[MS-B86bl] CaMn2As2 (P-3m1) (remark: not the ground state): volume = 22.6 Å³ per atom